O-vacancy defect in an a-Ga-Zn-O film composition of Ga:Zn = 1:2 (atomic), sample #1, 156 atoms / r2SCAN + transition-state theory (remark: a learned potential made the glass; not checked against measurements) / activation energy of diffusion for the defect in the +2 charge state, 100–400 °C 1.30 eV / common logarithm of the pre-exponential diffusion constant D₀ in cm² s⁻¹, charge state +2, 100 to 400 °C -2.1